W(110)/ZnGa2O4(001) was studied in r2SCAN+rVV10 (remark: this method failed a lab check: a work of adhesion's change between two substrates), where its interfacial cleavage energy equals 1.59 J/m2, its work of adhesion (lesser of the work of separation and twice the metal surface energy) equals 1.59 J/m2 and its contact angle (CA) equals 126 °. Within r²SCAN, a (110)-oriented surface of PbGeO4 [No. 60] is found to have a surface energy of 1.21 J/m2.